## CoSi₂ (cobalt disilicide) (Fm3̄m), random distribution of Co on the Si sublattice, 4% of Si sites or 2.9 defects per 100 total sites, initial magnetic moments parallel
DFT (PBEsol) results
mean size of an atom's magnetic moment: 0.03 μB
largest size of an atom's magnetic moment: 0.99 μB

## OsAl (Pm3̄m), disorder due to antisite defects, degree of long-range order 0.75 on a scale from 0 (random) to 1 (ordered), ferromagnetic initial guess
r2SCAN on PBEsol geometries results
remark: some moments ended antiparallel, which may not be the lowest order; this functional tends to overestimate metals' moments; relaxed without spin
mean size of an atom's magnetic moment: 0.04 μB
largest size of an atom's magnetic moment: 1.37 μB

## Ni₃Al (trinickel aluminide) (Pm3̄m), randomly distributed Ni vacancies, 4% of Ni sites or 2.9 defects per 100 total sites, initial magnetic moments parallel
r2SCAN on PBEsol geometries results
remark: any ferromagnetism of this host is weak, and may not be real; this functional tends to overestimate metals' moments
mean size of an atom's magnetic moment: 0.23 μB
largest size of an atom's magnetic moment: 0.36 μB

## CoSi (P213), randomly placed Si vacancies, 6.2 per 100 lattice sites, or 12% of the Si sites, begun with parallel moments
LDA on PBEsol geometries results
remark: not fully relaxed
mean size of an atom's magnetic moment: 0.01 μB
largest size of an atom's magnetic moment: 0.71 μB

## Co₂Si (dicobalt silicide) (Pnma), O atoms dispersed at random in the lattice interstices, 12.0 per 100 host sites, ferromagnetic initial configuration
r2SCAN on PBEsol geometries results
remark: any ferromagnetism of this host is weak, and may not be real; this functional tends to overestimate metals' moments
mean size of an atom's magnetic moment: 0.64 μB
largest size of an atom's magnetic moment: 1.58 μB

## Cr₃Si (trichromium silicide) (Pm3̄n), disorder due to antisite defects, degree of long-range order 0.75 on a scale from 0 (random) to 1 (ordered), ferromagnetic initial guess
DFT (PBEsol) results
mean size of an atom's magnetic moment: 0.00 μB
largest size of an atom's magnetic moment: 0.02 μB

## Ni₃₆Al₂₄N₄₀ as a non-crystalline solid, quenched from the melt, started from a ferromagnetic spin configuration
LDA on PBEsol geometries results
remark: some light atoms bonded to each other; its elements have begun to separate, so it may depend on the cell's size; not fully relaxed; a learned potential made the glass
mean size of an atom's magnetic moment: 0.01 μB
largest size of an atom's magnetic moment: 0.30 μB

## Ti₅Si₃ (pentatitanium trisilicide) (P6₃/mcm), randomly distributed Si vacancies, 17% of Si sites or 6.2 defects per 100 total sites, initial magnetic moments parallel
r2SCAN on PBEsol geometries results
remark: some moments ended antiparallel, which may not be the lowest order; this functional tends to overestimate metals' moments; relaxed without spin
mean size of an atom's magnetic moment: 0.12 μB
largest size of an atom's magnetic moment: 1.04 μB